r2SCAN predicts that solute C at a Σ = 3 (110) twist boundary in BCC W (one solute atom per 0.85 nm²) (remark: this method missed its lab check) has a min E_seg vs. interstitial solute in bulk W (E_seg < 0: segregation favored) of -1.61 eV.